DFT results

1. tetragonal (P42/nmc) phase of HfO2 with cation-site Y on 12.5% of cation sites and anion-site F on 6.25% of anion sites, zero external stress, random alloy modelled by one Hf28Y4O60F4 SQS: PBEsol (remark: the same calculation in r2SCAN+rVV10 missed its lab check; the tetragonal cell is distorted, and is tetragonal only on average) energy referenced to the polar Pca21 structure 32.1 meV per formula unit
2. amorphous InGaZnO4 (a-InGaZnO4), Zn atom (bonded to 4 O; 3.91 Å from the defect) at an O vacancy (charge +2; the missing O was bonded to 2 Ga and 1 Zn; nearest metals Zn at 1.8 Å, Ga at 2.2 Å, Ga at 2.3 Å, Zn at 2.9 Å and Zn at 3.4 Å): LAK on r2SCAN geometries (remark: such values missed their lab check; a learned potential made the glass) ⁶⁷Zn NQCC (C_Q) 21.4 MHz
3. amorphous In-Ga-Zn oxide (In:Ga:Zn = 2:1:1), O atom (bonded to 3 In and 1 Zn at 1.93 to 2.21 Å), defect-free, quenched sample 6: LAK on r2SCAN geometries (remark: such values missed their lab check; a learned potential made the glass; the sign means little, as η is near 1) C_Q(¹⁷O) -1.51 MHz
4. an extra Ga atom in amorphous Si2N2O, charge +2, Fermi level at mid-gap, mean over cells' lowest sites: PBEsol on r2SCAN geometries (remark: not checked against measurements; a learned potential made the glass; the guest binds to a flaw of the glass in some cells; the glass settled further in some cells) formation energy with μ_Ga = E(bulk Ga) 3.29 eV, E_sol vs. isolated Ga atom 0.23 eV
5. gas-phase reaction YCl3(py) → YCl3 + pyridine, py: pyridine: a collision-limit estimate on ωB97M-V//PBE0-D3(BJ) (remark: not checked against measurements) log₁₀ of the upper-bound high-pressure-limit rate coefficient in s⁻¹ at 200 °C 0.4, log₁₀ of the upper-bound high-pressure-limit rate coefficient in s⁻¹ at 300 °C 3.4, log₁₀ of the upper-bound high-pressure-limit rate coefficient in s⁻¹ at 400 °C 5.6
6. AlH2(Me-amd) adsorbed on Ru(0001), Me-amd: N,N'-dimethylacetamidinate: r2SCAN+rVV10//rev-vdW-DF2 (remark: the same calculation in rev-vdW-DF2 missed its lab check; some starts fell apart, so it may be short-lived) energy of adsorption (negative = exothermic) -4.09 eV, formation energy relative to Al(s), CH4(g), NH3(g) and H2(g) 0.67 eV
7. As monomer on bare InAs(110): PBEsol (remark: the same calculation in r2SCAN+rVV10 missed its lab check on barriers; probably depends on the cell's size) minimum activation energy for surface diffusion by hopping 0.312 eV
8. beta-Si3N4 (P6_3/m, no. 176), aluminum at the silicon position complexed with carbon at the nitrogen position, charge 0, on the N site with 3 Si at 1.73 Å, atom: C with 1 N at 1.72 Å, 2 Si at 1.86 Å and 1 Al at 1.98 Å, part of the defect: HSE06 ΔSCF on r2SCAN geometries (remark: such values missed their lab check) C 1s core-level binding energy shift relative to substitutional C on the Si site in charge state 0 -5.73 eV
9. bilayer of GaSe-type Ga2SSe (Se-Ga-Ga-S from the bottom) on H-MoTe2 in AbA BaaB stacking, site letters run upward, cations lowercase and anions uppercase, layers constrained to equal in-plane lattice constants: rev-vdW-DF2 (remark: not checked against measurements; sensitive to the choice of valence shells) van der Waals gap (distance between facing atomic planes) 3.338 angstrom
10. an O vacancy with added H near the interface of amorphous Al2O3 on bixbyite In2O3(001), 2.4 Å into the bixbyite In2O3 from interface 1: r2SCAN (remark: one site in one model; shallow levels aren't counted; the passivant doesn't stay bonded at the defect; its depth differs with its charge) most stable charge state for E_F at the bixbyite In2O3 VBM 3 e, lowest-energy charge state when the Fermi level lies at the conduction band edge of bixbyite In2O3 1 e
11. Ti5Si3 (P63/mcm), interstitial Cl: RPBE (remark: not checked against measurements) formation energy relative to the most stable Cl site in the extreme Ti-rich limit, where a native defect has zero formation energy 0.00 eV, formation energy relative to the most stable Cl site in the extreme Si-rich limit, where a native defect has zero formation energy 0.00 eV, formation energy relative to the most stable Cl site, at the midpoint of the chemical potential range 0.00 eV
12. the gas-phase ion-pair formation e⁻ + Mo(CO)(PMe3) → Mo(CO)⁻ + PMe3⁺ + e⁻: ωB97M-V//ωB97X-D3(BJ) (remark: not checked against measurements; a ground state's spin is unsure; spin-contaminated) thermochemical reaction threshold ΔE(0 K) 8.43 eV